| Compound | Case | Functional | Remark | Calculated mean energy of the second-lowest impurity band in the gap (above the valence band edge) [eV] | Calculated bottom of the second-lowest impurity band in the gap (above the valence band edge) [eV] | Calculated top of the second-lowest impurity band in the gap (above the valence band edge) [eV] | Filling of the second-lowest impurity band in the gap [%] | Share on Se of the second-lowest impurity band in the gap [%] | Share on Se's neighbors of the second-lowest impurity band in the gap [%] |
|---|---|---|---|---|---|---|---|---|---|
| heavily doped InGaZnO$_4$ (R3m) in which 3.1×10²¹ selenium atoms per cm³ replace 6.25% of the oxygen atoms | crystal with Ga and Zn in separate layers, periodic array of neutral dopants, site beside 1 Ga and 3 Zn, at the undoped r2SCAN lattice, site symmetry 3m, no spin-orbit coupling | HSE06 on r2SCAN geometries | not checked against measurements; another form is close in energy, and other methods may prefer it; the valence band edge is ill-defined | 0.52 | 0.43 | 0.99 | 100 | 34 | 17 |